{"formula": "K₂LiScI₃Br₃", "sg": "#8", "xc": "r2SCAN+D3(BJ)-ATM", "remark": "doubtful: it includes the strain energy of another functional's geometry", "energy of mixing ΔE_mix (reference states: K₂LiScBr₆ and K₂LiScI₆, both in space group I4/m) [meV/atom]": 0.013}